formula & symmetry & method & remark & ΔH$_{f}$ [eV/atom] \\
\hline
LaIrPb2 & Cmcm & r2SCAN+rVV10+SOC & doubtful: it includes the strain energy of another functional's geometry & -0.41 \\
Bi$_{2}$Zn$_{2}$InTl & Cm & DFT (PBEsol) & - & 0.12 \\
rhombohedral In₅GaAlAs₇ & R3m & vdW-DF-cx & doubtful: it includes the strain energy of another functional's geometry & -0.09 \\
In$_{4}$SnSe$_{7}$ & P$\bar{3}$m1 & rev-vdW-DF2 & - & -0.48 \\
VCsF$_{6}$ & F$\bar{4}$3m & optPBE-vdW & - & -2.98 \\
Nb$_{2}$CoSi$_{2}$ & C2/m & PET-OMat-S (machine-learned potential) & - & -0.67 \\
Sn$_{4}$S$_{6}$SeTe & P3m1 & PET-OMAD-S (machine-learned potential) & doubtful: it includes the strain energy of another functional's geometry & -0.36 \\
Cu$_{7}$Ti$_{5}$ & P$\bar{3}$m1 & DFT (r2SCAN) & doubtful: it includes the strain energy of another functional's geometry & -0.04 \\